DFT results

Compound & System & Functional & Remark & Zn 2p core-level shift (CLS) from the mean Zn binding energy in the pristine film [eV] \\
\hline
a-InGaZnO4 cooled at a rate of 270 × 10¹² K/s & Zn atom (neighbours O at 1.98, 2.03, 2.07, 2.16 and 2.45 Å; nearest metal Ga at 2.91 Å; 2.51 Å from the defect) at interstitial H (charge +1; as a hydroxyl; nearest metals In at 2.5 Å, Zn at 2.5 Å, Zn at 2.7 Å, Zn at 2.7 Å and In at 2.7 Å) & r2SCAN ΔSCF & not checked against measurements; a learned potential made the glass; without the cell's charged background, about 0.2 eV higher per unit of positive charge & 0.78 \\